## ScCrW4 (Cm)
r2SCAN results
avg. distance from Cr to its 12 NNs: 2.820 Å
avg. distance from W to its 12 NNs: 2.858 Å

## V3CrAl5 (Imm2, #44)
PBEsol results
avg. distance from Cr to its 12 NNs: 2.681 Å

## Y2Cr2CoAl (C2/m, #12)
PBEsol results
avg. distance from Cr to its 12 NNs: 2.819 Å
avg. distance from Co to its 12 NNs: 2.815 Å